Simulation summary

Sc6Pt2Ga (Immm, #71) by r2SCAN => plasma frequency 1.58 eV, square root of the mean-square Fermi velocity 1.57 ×10⁵ m/s, ρ0λ product 34.5 ×10⁻¹⁶ Ω m², minimum plasma frequency 1.36 eV, maximum plasma frequency 1.78 eV, ρ × λ (best axis) 27.5 ×10⁻¹⁶ Ω m²